Simulation summary

Formula & Symmetry & Functional & Result \\
\hline
Ba2PtAs2 & C2/m & r2SCAN+rVV10 & mean Bader basin volume (Ba) 27.4 Å³; mean Bader basin volume (Pt) 27.0 Å³; mean Bader basin volume (As) 30.4 Å³ \\
Sc5In2Ga2 & Cmce & DFT-r2SCAN & mean Bader basin volume (Sc) 13.2 Å³; mean Bader basin volume (In) 36.8 Å³; mean Bader basin volume (Ga) 29.6 Å³ \\